AuCd-type MoPt; DFT-r2SCAN; states at Fermi level with spin-orbit coupling: 0.71 per eV per atom
Bi2NiAlO6 in #146; r2SCAN+U; mean phonon frequency (Bi): 108 cm-1; mean phonon frequency (Ni): 225 cm-1; mean phonon frequency (Al): 386 cm-1; mean phonon frequency (O): 396 cm-1